Computed values

At the rev-vdW-DF2 level, an ordered monolayer of the phosphonic acid C18H39O3P (R-PO(OH)2 → RPO3* + H2, R = octadecyl) on clean Cu(111) single-crystal surface (coverage 4.55 molecules nm⁻², 1 per surface cell) shows a number of gauche dihedrals in the tail chains of 0 per cell, an average number of bonds to the surface of 6 per molecule and a mean molecule–substrate oxygen–copper bond distance of 2.10 Å.